[r²SCAN+D3(BJ)-ATM] InGeO3 in #162: mean atomic volume = 14 A^3/atom
[vdW-DF] Hf2TaVS4Se4 in C2/m: DOS near EF (about ±0.4 eV) = 0.374 states/eV per atom, spin polarisation near the Fermi level = 65.80 %, maximum spin magnetic moment on a single atom = 1.713 μB